Calculated properties

SnSiGe2 (I-42d), (110) facet, hydrogen-terminated film, 6.3 Å thick
functional: HSE06@PBE
IP: 5.0 eV

InAlPSb (R3m), (11-20) facet, 8.4 Å thick layer
functional: DFT-LDA
IP: 5.1 eV

InAgTe2 (indium silver telluride) (P-421m), (100) facet, 3.7 Å thick layer
functional: r2SCAN meta-GGA
IP: 5.2 eV

BiInSe3 (bismuth indium selenide), two-dimensional structure
functional: DFT (PBE)
remark: doubtful
IP: 5.7 eV

HfZrO4 (hafnium zirconium oxide) (I41/a), (110) facet, 7.1 Å thick layer
functional: r2SCAN meta-GGA
IP: 6.1 eV

InAlO3 (indium aluminum oxide) (Cc), (010) facet, 9.2 Å thick layer
functional: PBE+D3
IP: 6.5 eV

In3PAsSb (Imm2), (100) surface, 8.9 Å film
functional: DFT (PBE)
IP: 4.7 eV

half-Heusler YNiBi, (110) facet, 13.5 Å thick layer
functional: DFT (PBEsol)
IP: 3.3 eV